{"compound": "the reaction SiF2* → SiF* + F* on Mo(110) precovered with 10.7 O per nm²", "system": "1.12 nm² cell", "method": "optB88-vdW//rev-vdW-DF2", "remark": "the same calculation in rev-vdW-DF2 missed its lab check on clean surfaces' barriers; the layer has a lower arrangement that the search missed; the layer rearranges into a higher form than its reference, and a lower one may exist; any barrier to entering the layer is left out", "transition-state level on the energy profile, with the gas-phase reactant as zero [eV]": -0.86}
{"compound": "reaction Ru(C2H5)Cp(CO)2* → Ru(CH3CH)Cp(CO)2* + H* on Ru(0001) precovered with 5.0 O per nm²", "system": "surface cell area 1.59 nm²", "method": "RPBE//rev-vdW-DF2", "transition-state level on the energy profile, with the gas-phase reactant as zero [eV]": 0.99, "ΔΔE_TS (covered − clean, each vs. gas phase) [eV]": 0.87}